{"formula": "LaHf4Se8", "sg": "R-3m", "xc": "r²SCAN+rVV10", "absorption of a small sphere in water (400 to 700 nm) [μm²/μm³]": 15, "absorption of a small sphere in water (700 to 1350 nm) [μm²/μm³]": 14}
{"formula": "Ag₂F₆InK", "sg": "P2₁/c", "xc": "r²SCAN shifted to the HSE06 gap", "onset of direct absorption at 1 per μm [eV]": 4.36, "calculated onset above band gap [eV]": 0.70, "onset of direct absorption at 10 per μm [eV]": 6.79, "direct absorption at 589 nm [per μm]": 0.00, "efficiency of an ideal solar cell 0.5 μm thick by direct absorption [%]": 0.0}